r2SCAN+rVV10 predicts that C2H4N12 (space group P21/c, no. 14) has a carbon electric field gradient (Vzz) of -0.95 ×10²¹ V/m² and a C-site field-gradient asymmetry parameter of 0.34.
r2SCAN predicts that IrRhLaSi2 (space group I-4m2, no. 119) has a ⟨V_Bader⟩(La) of 20.1 Å³, a ⟨V_Bader⟩(Rh) of 18.4 Å³, a ⟨V_Bader⟩(Ir) of 22.1 Å³ and a ⟨V_Bader⟩(Si) of 13.8 Å³.
r2SCAN gives Ga2CuRh4Mg (space group P4/mmm, no. 123) a ⟨q_Bader⟩(Mg) of 1.61 e, a ⟨q_Bader⟩(Rh) of -0.73 e, a ⟨q_Bader⟩(Cu) of 0.22 e and a ⟨q_Bader⟩(Ga) of 0.54 e.
r2SCAN+rVV10 gives Nb3MnSe8 (space group P-6m2, no. 187) a total magnetic moment per atom of 0.22 Bohr magnetons per atom.
r2SCAN+rVV10 gives ThAgCsSe3 (space group Cmcm, no. 63) a conduction-band effective mass along a of 0.61 mₑ, an electron mass parallel to the b-axis of 1.8 mₑ and an electron effective mass along [001] of 2.8 mₑ.
r2SCAN predicts that HfTi2P (space group Cmcm) has a ⟨q_Bader⟩(Hf) of 0.72 e, a ⟨q_Bader⟩(Ti) of 0.72 e and a ⟨q_Bader⟩(P) of -2.15 e.
r2SCAN gives CoCrZr (space group Amm2, no. 38) a nearest-neighbour Cr–Cr distance of 2.42 Å, a nearest-neighbour Co–Co distance of 2.44 Å, a minimum chromium–cobalt bond distance d_min of 2.52 Å, a minimum zirconium–cobalt bond distance d_min of 2.89 Å and a minimum zirconium–chromium bond distance d_min of 2.89 Å.
r2SCAN predicts that Ta5Sb4 (space group I4/m) has a plasma energy of 2.88 eV, an rms Fermi velocity ⟨v_F²⟩^(1/2) of 4.06 ×10⁵ m/s, a ρ·λ of 25.8 ×10⁻¹⁶ Ω m², a minimum plasma energy ħω_p of 2.74 eV, a maximum Drude plasma frequency of 3.15 eV and a ρλ along the most favorable axis of 20.6 ×10⁻¹⁶ Ω m².